Calculated properties

Compound & Space group & Method & Result \\
\hline
Ca2Ag2SeTeF2 & P4mm & PBEsol & lowest optical phonon at the zone centre (negative if imaginary) 49.76 cm⁻¹ \\
SnSi5 & I-4m2 & PBEsol & lowest optical phonon at the zone centre (negative if imaginary) 80.64 cm⁻¹ \\
MgScAu2 & P63/mmc & PBEsol & lowest optical phonon at the zone centre (negative if imaginary) 48.93 cm⁻¹; resistivity from phonons at 300 K (in the basal plane) 20.87 μΩ cm; resistivity from phonons at 300 K (along c) 23.73 μΩ cm; electron-phonon coupling constant λ 0.344; electrons' mean free path at 300 K 6.314 nm \\
tetragonal Sc2AgSi2 & P4/mbm, tetragonal & HSE06 & lowest optical phonon at the zone centre (negative if imaginary) 78.45 cm⁻¹ \\